DFT results

AM05 gives HfCoNiSi2 in Cccm, no. 66 (-1.2% (001) biaxial strain) a calculated band gap E_g of 0.00 eV.
v2-sregTM gives RuMnIr6 in P4/mmm a calculated band gap E_g of 0.00 eV.
PBEsol+DMFT gives CuO in P42/mmc, no. 131 (+1.5% (110) biaxial strain) a calculated band gap E_g of 2.38 eV.
SCAN predicts that In4Al3As4P3 in R3m, no. 160 (pressure: 3 GPa) has a calculated band gap E_g of 0.98 eV.
PBEsol predicts that GaSiO3 in P-31m, no. 162 has a calculated band gap E_g of 3.75 eV.
HSE06 gives MgAl2SnO6 in P-3m1, no. 164 a calculated band gap E_g of 1.50 eV.
HSE06 gives MgIrRuFeC in Pmmm, no. 47 (remark: not the ground state) a calculated band gap E_g of 0.00 eV.
PBE0@PBE predicts that In2GaAlO6 in Cm, no. 8 (+1% (010) biaxial strain) has a calculated band gap E_g of 3.96 eV.